When FeMgRb2H6 in P-3m1 is calculated with LDA, the bulk modulus B is 25 GPa.

We ran LDA on TiMo3S8 in Pmm2 and found that its near-Fermi-level density of states (DOS, window half-width ≈ 0.4 eV) is 0.315 states/eV per atom.

When the (100) surface of Mn4CuO8 in C2/m (11.3 Å film) is calculated with GGA-PBEsol, the average nearest-neighbour interatomic distance is 1.859 Å, the slab thickness between the outermost nuclei is 10.38 Å and the smallest interatomic separation is 1.793 Å.

When a neutral Hf-on-Nb antisite in Hf3NbC2Si2 in P3m1 (32-atom cell, from the pure elements) is calculated with OFR2, the formation energy is -0.5 eV.

We ran HSE06 on an AlGaSc3N5(010) slab in Imm2 (8.8 Å thick film) and found that its calculated min. direct gap is 1.972 eV.

When a niobium-on-hafnium substitution (Nb_{Hf}) in CuHf4Si in P4/mcc (1 of 16 replaced) is calculated with r²SCAN, the unit-cell parameter a is 6.536 Å, the lattice constant c is 5.157 Å, the avg. dopant–NN distance (15 neighbors) is 3.139 Å and the relative change in volume per atom is -0.912 %.

When an arsenic-on-tellurium substitution (As_{Te}) in stannite CdCu2GeTe4 (1 of 16 replaced) is calculated with HSE06 (remark: doubtful: it includes the strain energy of another functional's geometry), the energy of substitution is 1.1 eV.

When Sn substituting for V (site 2 of 2) in HfV2MoO10 in Pmn21 (1 in 4) is calculated with PBEsol+U, the net spin magnetisation per cell is 1 μB and the highest spin magnetic moment among all atomic sites is 0.550 μB.

When an aluminum-on-zinc substitution (Al_{Zn}) (site 1 of 3) in InZn4Pt3Sr2 in C222 (1 of 12 replaced) is calculated with GGA-PBEsol, the energy of substitution is -0.8 eV.

We ran WC on TlLi2ICl2 in I-42m and found that its mh* (harmonic average over directions) is 1.138 m_0, its maximum phonon frequency at Γ (simulation cell) is 403.0 1/cm and its formation energy referenced to the P-4m2 phases of Li2TlI3 and Li2TlCl3 is -0.650 meV atom⁻¹.

We ran GGA-PBEsol on an Al3Cu4Ag(11-20) slab in P3m1 (4.1 Å thick film) and found that its work function is 4.5 eV.

When a Zn2Rh2Mg(100) slab in P4/mbm (13.8 Å thick film) is calculated with HSE06, the calculated band gap is 0.0 eV.

When PbRuO3 in P21/m is calculated with SCAN+rVV10, the calculated band gap is 0.4 eV.

We ran optPBE-vdW on a sheet of TiSn2TaS8 in P2/m (1 layer) and found that its ΔEf is -0.8 eV per atom.

When GaPdRhBa2 in P4/nmm is calculated with r²SCAN+SOC, the near-Fermi-level density of states (DOS, window half-width ≈ 0.4 eV) is 0.421 states/eV per atom.

We ran r²SCAN+D3(BJ) on a mercury-on-aluminum substitution (Hg_{Al}) (site 1 of 2) in Al2In5Sb7 in Cm (1 of 6 replaced) and found that its energy of substitution is 0.9 eV.